Calculated properties

[r²SCAN] Zr6Ni2N (zirconium nickel nitride) (C2/m), neutral Vac_N center: change of the net moment by a vacancy = 0.00 μB
[the study of adsorption in HSE06+D4 (starting from r2SCAN's structures)] Ca2TiPt7P3 (calcium titanium platinum phosphide) (I-4m2), (001) surface plane: adsorption energy of CO by HSE06+D4 = -1.224 eV
[the study of a defect (r2SCAN, against HSE06's band edges)] Zn3TeS2 (Cc), interstitial Mg: defect's formation energy in mid-gap, under the growth that favours it = 2.26 eV, interstitial's formation energy in mid-gap, from its element = 0.87 eV
[HSE06, as a correction to r2SCAN+rVV10] Ba2Cu2ZrS5 (barium copper zirconium sulfide) (C2/m), (10-1) surface plane (remark: about 0.8 eV less on a face of like energy): ionisation energy by HSE06 = 5.06 eV, electron affinity by HSE06 at the most stable face = 4.18 eV
[the study of a defect (r2SCAN+rVV10, against HSE06's band edges)] tetraarsenic trisulfide (As4S3) (Pnma), H_i center: defect's formation energy in mid-gap, under the growth that favours it = 1.71 eV
[HSE06] MgCu2GeSe4 (I-42m): calculated least direct gap = 1.22 eV, calculated band gap with spin-orbit coupling = 1.14 eV
[r²SCAN] BeAg2GeTe4 (I-4), (100) surface plane (remark: on (100), next to Be and Te): barrier to splitting gaseous H2 in r2SCAN = 1.04 eV, transition-state energy for splitting H2 in r2SCAN = 1.04 eV, energy of H2's fragments side by side in r2SCAN = 0.96 eV
[r²SCAN] Nd2Au5Zn5 (Pmmm): density = 11.70 g/cm³, energy above competing phases = 17 meV/atom, states at Fermi level = 0.49 per eV per atom